DFT-r2SCAN predicts that substitutional Ga on the Si site at the ScSi(010)/Si(001) interface (1.69×10¹⁴ per cm²) (remark: a lone dopant may differ; an idealized interface; this method failed its lab check) has a site energy when replacing silicon in the interior of ScSi, with the main interface site taken as zero of 0.76 eV.
r2SCAN+rVV10 gives In₂O₃ (110) (Ia3̄) covered by KI (110) (Fm3̄m) a work of separation of 0.59 J/m², a shortest nearest-neighbour distance across the interface of 2.74 angstrom and an interfacial dipole of -0.56 eV.